Formula & Symmetry & Case & Theory & Remark & Result \\
\hline
a-In–Ga–Zn–O with cation ratio In:Ga:Zn = 5:1:6 & - & O atom (bonded to 1 In and 3 Zn; 3.59 Å from the defect) at an O vacancy holding one H (charge +1; as H on metal; the missing O was bonded to 1 In, 1 Ga and 1 Zn; nearest metals Ga at 1.8 Å, In at 2.0 Å, Zn at 2.8 Å, In at 3.4 Å and Zn at 3.7 Å) & HSE06 on r2SCAN geometries & such values missed their lab check; a learned potential made the glass; the sign means little, as η is near 1 & ¹⁷O quadrupolar coupling constant C_Q -1.64 MHz \\
individual magnesium atom on otherwise adsorbate-free W$_{2}$N(001) with a tetragonal β-Mo$_{2}$N-type lattice & - & - & r2SCAN+rVV10 & this method missed its lab check on barriers; the program warned about an electronic state; the slab's magnetism may be an artefact; the surface is metastable, as it has a lower form & E$_{a}$ for hopping along the fast-diffusion direction 0.570 eV \\
Ta-adsorbed IrAl(110) surface in the CsCl structure, 1 Ta atom per cell & - & periodic surface cell of 101 Å² & LAK + Boltzmann transport & the same calculation in r2SCAN missed its lab check on pure metals; a wider cell would probably scatter more & complement of the specularity parameter, 1 - p (0 for specular scattering) 0.381; dρ/d(1/t) per surface in the thick-film limit, averaged over transport directions 18.59 μΩ cm nm; dρ/d(1/t) per surface in the thick-film limit, J ∥ [001] 8.70 μΩ cm nm; dρ/d(1/t) per surface in the thick-film limit, J ∥ [1$\bar{1}$0] 28.79 μΩ cm nm; diffuse scattering cross section per defect 9.6 Å²; Δ(ρt)/n$_{d}$ with n$_{d}$ in nm⁻² (clean surface as reference) 4.71 μΩ cm nm \\
gas-phase dissociation VO(OMe)3 → VO(OMe)2 + OCH3 & - & - & PBE0-D3(BJ)//ωB97X-D3(BJ) & not checked against measurements & dissociation energy at 0 K 3.45 eV \\
gas-phase reaction Ru(EtCp)(dmpd) + H2 → Ru(EtCp)H + Hdmpd & - & dmpd: 2,4-dimethylpentadienyl & CCSD(T)//PBE0-D3(BJ) & not checked against measurements; the saddle lies below the separated products; oxidative addition wasn't searched & single-step enthalpy of the transition state relative to separated reactants at 298 K 201.0 kJ mol⁻¹ \\
third intermediate in the aqueous cleavage of the Ge-O bond of GeF3-OGe(OH)3 (a cluster model of GeO2) by HCl & - & 3 further explicit waters, etchant at 1 mol/L, its parts already together, associative path; at this point: adduct & B3LYP-D4/C-PCM & - & internuclear distance of the scissile Ge–O bond to the leaving group 1.975 angstrom; interatomic distance between Ge and Cl in the new bond 2.242 angstrom; entering group–reaction centre–leaving group bond angle 92 deg \\
α-cristobalite SiO2(101) with 4.9 NH2 per nm² & - & band of the umbrella of CH3 bonded to N (3 modes per cell) at the reacting site after the step N-H* + Hf(NEtMe)4 → N-Hf(NEtMe)3* + HNEtMe, 1.6 nm² cell & rev-vdW-DF2 & not checked against measurements; one of several forms of this termination; the product may have lower forms & surface-normal component of the infrared intensity per cell 0.8 km/mol \\
free-standing (100) slab of tetragonal (P42/nmc) ZrO$_{2}$ with 8 cation layers & - & indexing cell: 3.6 × 3.6 × 5.2 Å, surface substitution: 3 O by 2 N, substitutions per face: 1 per 37 Å² cell & one-shot HSE06 on r2SCAN+rVV10 orbitals and geometries & not checked against measurements; it may have no barrier to the lower form; rough, as the bare film leaves this phase; only metastable & oxygen-to-nitrogen exchange reaction energy of the bare film with NH$_{3}$, evolving H$_{2}$O, per 3 O replaced by 2 N (negative when favoured) 4.564 eV \\
magnesium and silicon co-doped GaN, rocksalt phase, at 4.17% and 4.17% of the cation sites, respectively & - & zero pressure, one Ga$_{44}$Mg$_{2}$Si$_{2}$N$_{48}$ SQS & HSE06 on r2SCAN+rVV10 geometries & this method missed its lab check & calculated band gap (counting any defect levels) 1.97 eV \\
one cobalt atom on an unsupported 1T-TiS$_{2}$ monolayer with two sulfur vacancies, one on each side, at the closest possible distance & - & - & RPBE on r2SCAN+rVV10 geometries & the same calculation in r2SCAN+rVV10 missed its lab check; includes a lasting relaxation of the sheet; the empty opening is metastable & E$_{b}$ at the lowest-energy site, relative to the free atom (positive = bound) 3.93 eV; E$_{TS}$ − E$_{free}$ atom for penetration through the sheet -2.37 eV; energy at the global minimum site vs. adatom on the pristine sheet -0.21 eV; energy at the through-sheet saddle point with respect to an adatom on the defect-free sheet 1.35 eV \\
perfect crystal of CsCl-type NiAl & - & stretched perpendicular to the (111) plane at 0 K, zero lateral and shear strain, smallest unit cell, which cannot slip, positive values tensile & DFT-r2SCAN & - & tensile stress at 30% strain 29.5 GPa; tensile stress at 33% strain 29.1 GPa; tensile stress at 36% strain 28.7 GPa \\
amorphous Si3N4 with 4.3 NH2 and 4.3 NH per nm² & - & reaction C7H5O2* + H* → PhCOOH at a full inhibitor layer of benzoic acid (bound by PhCOOH + NH2* → C7H5O2* + NH3; 4.3 per nm²), 1.16 nm² cell & ωB97M-V//r2SCAN+rVV10 & r2SCAN+rVV10 missed its lab check on layers' densities and losses; its edge-sharing tetrahedra may be unusually reactive; one patch of a glass that a learned potential made; the saddle may be that of another motion; the slab has a lower form & activation energy E$_{a}$ 2.63 eV \\
Cu & Fm-3m & B step (close-packed, with a triangular microfacet) on the (111) surface, unreconstructed, one layer high, from the vicinal (775) surface with terraces 13.8 Å wide, mean over the Cu atoms with 9 neighbours within 3.03 Å & DFT-PBEsol & - & atomic shift from the bulk-truncated position perpendicular to the vicinal plane (positive toward the vacuum) -0.02 angstrom; average bond length change relative to bulk -0.5 %; centroid of the occupied d-projected DOS with respect to E$_{F}$ -2.59 eV \\
Ir(111) surface with a 1/4 ML (2×2) oxygen overlayer in fcc hollow sites & - & O atom (in C5MoO5; bonded to C and Mo; one of 2 alike) of reacted Mo(CO)6 (split into C5MoO5 (on Ir and O) and CO (on Ir)), 0.98 nm⁻² coverage & r2SCAN ΔSCF on r2SCAN+rVV10 geometries & not checked against measurements; other products may be lower & chemical shift ΔE$_{b}$ of the O 1s photoelectron line against C-bonded O in Mo hexacarbonyl vapour, on adding the substrate's work function before adsorption -3.17 eV; initial-state part of the O 1s shift (relative to O bonded to C in gaseous hexacarbonylmolybdenum, after adding the adsorbate-free surface's work function) -0.83 eV; final-state (screening) part of the O 1s shift (relative to O bonded to C in gaseous hexacarbonylmolybdenum, after adding the adsorbate-free surface's work function) -2.34 eV \\
cleavage of CHNH$_{2}$* into NH$_{2}$* and CH* on δ-Ni$_{2}$Si(100) terminated by Ni (axis convention b < a < c) & - & - & harmonic transition-state theory on rev-vdW-DF2 & this method missed its lab check on barriers & log10(k$_{f}$/s⁻¹) at 200 °C -0.7; log10(k$_{f}$/s⁻¹) at 300 °C 1.8; log10(k$_{f}$/s⁻¹) at 400 °C 3.5; log10 of the backward rate constant in site⁻¹ s⁻¹ at 300 °C and unit coverages -1.3 \\
Sn at the coincidence interface of Al(111) with Al2-terminated α-Al2O3(0001) & - & one solute atom per 0.83 nm², matched at 3:1 surface cells, rotated by 30°, Al2O3 strained by 2.8% and 2.8% & DFT-PBEsol & the same calculation in r2SCAN missed its lab check; an idealized interface, with no sites tried inside the Al2O3; the interface's composition is only metastable; the fracture surfaces are metastable; the conductor would break within itself first & free-surface minus interface segregation energy per solute atom (Rice-Wang, negative = embrittling), with the solute on the Al fracture surface -0.62 eV \\